Computed values

r2SCAN molecular dynamics gives the recoil ejection of H from the surface of Si(111) with one chemisorbed hydrogen atom on every atop site (kick 25° from the outward normal at a random open azimuth to the outermost H, which has 1 H-Si bond to the surface, 1.15 nm² cell at 0 K) (remark: this method missed its lab check on differences between elements' cohesive energies) a recoil energy at the ejection threshold of 3.69 eV and a threshold recoil energy as a multiple of the removal energy without relaxation of 1.05.
r2SCAN molecular dynamics gives the recoil ejection of HfF3 from the surface of fluorinated monoclinic HfO2(001), with 7.6 bridging F per nm², then modified (added HF: 0.9 per nm²) (outward-normal kick to the whole HfF3 group incl. shared ligands, 4 Hf-O and 2 F-Hf bonds to the surface, Hf 1.74 Å below the highest atom, 1.06 nm² cell, 0 K) (remark: not checked against measurements; may be off, as the trajectory didn't conserve energy well; it passes close to another atom; the threshold for a recoil of one of its atoms alone could be quite different) a recoil threshold E_th, Hf removed as HfF3(OH) of 11.6 eV.
r2SCAN molecular dynamics predicts that the recoil ejection of Cl from the surface of initially adsorbate-free GaAs(110) slab with Cl added at an areal density of 1.5 nm⁻² (outward normal impulse on an outermost chlorine atom bound to 1 surface gallium atom, 1.35 nm² simulation cell at 0 K) (remark: not checked against measurements) has a recoil energy at the ejection threshold of 4.44 eV and a threshold recoil energy as a multiple of the removal energy without relaxation of 1.09.
r2SCAN molecular dynamics gives the recoil ejection of F from the surface of pristine Al(100) after an uptake of 9.4 F atoms nm⁻² (outward normal impulse on an outermost fluorine atom bound to 1 surface aluminum atom, 1.27 nm² simulation cell at 0 K) (remark: this method missed its lab check on differences between elements' cohesive energies) a recoil energy at the ejection threshold of 8.33 eV and a threshold recoil energy as a multiple of the removal energy without relaxation of 1.16.
r2SCAN molecular dynamics gives the recoil ejection of MoBr from the surface of initially bare Mo(110), then modified (added Br: 7.2 per nm²) (kick along the outward normal to the group MoBr as a whole with ligands that it shared with its neighbours, which has 10 Mo-Mo, 1 Mo-Br and 2 Br-Mo bonds to the surface and whose Mo lies 2.07 Å below the highest atom, 0.84 nm² cell at 0 K) (remark: this method missed its lab check on differences between elements' cohesive energies; it probably has to squeeze past another atom; the threshold for a recoil of one of its atoms alone could be quite different) a recoil energy at the ejection threshold of 11.0 eV and a threshold recoil energy as a multiple of the removal energy without relaxation of 1.35.
r2SCAN molecular dynamics predicts that the recoil ejection of TiH from the surface of initially bare TiN(100), then modified (added H: 5.6 per nm²) (kick along the outward normal to the group TiH as a whole with ligands that it shared with its neighbours, which has 4 Ti-N and 3 H-Ti bonds to the surface and whose Ti lies 2.37 Å below the highest atom, 0.71 nm² cell at 0 K) (remark: not checked against measurements; it passes close to another atom) has a recoil energy at the ejection threshold of 8.66 eV.
r2SCAN molecular dynamics predicts that the recoil ejection of OSiF2(OH) from the surface of rearranged form of amorphous SiO2 with free OH, then modified (added HF: 5.5 per nm²) (kick along the outward normal to the group OSiF2(OH) as a whole, which has 1 O-Si bond to the surface and whose O lies 2.54 Å below the highest atom, 1.45 nm² cell at 0 K) (remark: not checked against measurements; may be off, as the trajectory didn't conserve energy well; a learned potential made the glass; the threshold for a recoil of one of its atoms alone could be quite different) has a recoil energy at the ejection threshold of 14.0 eV and a threshold recoil energy as a multiple of the removal energy without relaxation of 1.85.